| compound | symmetry | case | method | V/N [Å3/atom] |
|---|---|---|---|---|
| ZrCo5 | F-43m | - | r²SCAN | 12.7 |
| Ti5Ni3 | P4/mmm | - | SevenNet-0 (machine-learned potential) | 14.1 |
| TaMo2 | Fd-3m | - | GGA-PBEsol | 16.6 |
| HfScIr2 | Fm-3m | - | AM05 | 16.6 |
| MoAl12 | Im-3 | - | GGA-PBEsol | 16.5 |
| Nb2TaAl | P4/mmm | - | r²SCAN | 17.4 |
| Ti3Ge | Pm-3n | - | LDA | 15.1 |
| Cu7Cd | Fm-3m | uniaxial strain ε = +1.5% along [001] | r²SCAN | 12.6 |
| Sr4GaSi3 | Pmm2 | - | r²SCAN | 28.6 |
| Cs2TeO3 | P321 | - | GGA-PBEsol | 25.9 |
| Sc2Zr3Co2 | C2/m | - | PET-OMat-S (machine-learned potential) | 19.6 |
| YOs2Ge2 | I4/mmm | - | MACE-MPA-0 (machine-learned potential) | 18.2 |